Simulation summary

cristobalite-type PNO (I212121, No. 24) by DFT-HSE06 -> polycrystalline transverse sound velocity 4.705 km/s, Debye temperature from elastic wave velocities 657.2 K